Simulation summary

Al6Ga2P7N (Cm)
functional: GGA-PBE
cell volume per atom: 19.3 Å^3/atom